AlSiP3(001) surface (Pnma, #62), 12.1 Å thick layer by PBEsol → surface energy 0.8 J m⁻²
VMoO5 (P4/n, #85), W on the Mo site, on 1 of 4 sublattice sites by LDA+U → density of states within about 0.4 eV of the Fermi energy 0.004 states/eV per atom, maximum local spin moment 0.956 μ_B
BaPt2Al2 (P4/nmm, #129) by PBEsol → volume 21 Å3/atom
Ca3LaAl8 (R3m, #160), neutral Ca-site vacancy (next to 12 Al, 1 Ca and 3 La), 48-atom simulation cell, with respect to the elemental phases by HSE06 (remark: doubtful: it includes the strain energy of another functional's geometry) → ΔE_f 1.8 eV
Pt4Cu3Al (C2/m), (100) surface, 7.9 Å film by r2SCAN → average nearest-neighbour interatomic distance 2.566 Å, film thickness (nucleus to nucleus) 6.107 Å, minimum atomic pair distance r_min 2.512 Å
AuInSb(11-20) surface (P3m1, #156), 10.1 Å thick layer by LDA → work function Φ 4.6 eV
SrGeBr4 (C2), Ga substituting for Ge, 1 in 6 by LDA → total magnetic moment per cell 0.999 μ_B, maximum local spin moment 0.278 μ_B
Sc6Te4S (C2/m, #12) by PET-OMat-S (machine-learned potential) (remark: doubtful: the cell and its end members may not have kept one structure) → mixing enthalpy with respect to C2/m Sc6S5 and C2/m Sc6Te5 -0.843 meV atom⁻¹
Pd2MnTe4 (I41/amd, #141), Sb on the Te site, on 1 of 16 sublattice sites by MACE-MPA-0 (machine-learned potential) → ΔE_sub 0.3 eV
BaCuMnSe3(110) surface (Cmcm, #63), 7.6 Å thick layer by PBEsol → magnetic moment 0.7 μ_B/atom
LaCu2InO4 (P-3m1, #164) by r2SCAN+rVV10 (remark: doubtful) → orientationally averaged effective hole mass (harmonic average) 3.619 m₀
Zr2Ge(100) surface (I4/mmm, #139), 7.8 Å thick layer by PET-OMat-S (machine-learned potential) → surface energy 1.7 J m⁻²
CaLa3Pt8 (R3m, #160), neutral La-on-Pt antisite (site 4 of 4), 48 atoms per supercell by r2SCAN → average outward breathing displacement of the defect's nearest neighbours 0.033 Å, maximum host-atom displacement Δr_max 0.204 Å
Hf2ZrO (Pnna) by SevenNet-l3i5 (machine-learned potential) → formation energy -1.3 eV per atom
Sc4BBrCl4 (C2/m, #12), neutral Sc-site vacancy (next to 1 B and 5 Cl), 30 atoms per supercell by r2SCAN → average outward breathing displacement of the defect's nearest neighbours 0.097 Å, maximum host-atom displacement Δr_max 0.212 Å
Cd2Zn3Se2Te3 (Cm, #8), S on the Se site (next to 2 Cd and 2 Zn), on 1 of 6 sublattice sites by r2SCAN → calculated maximum bandgap in the neighbourhood of the Fermi energy 1.350 eV, calculated E_LUMO − E_HOMO 1.350 eV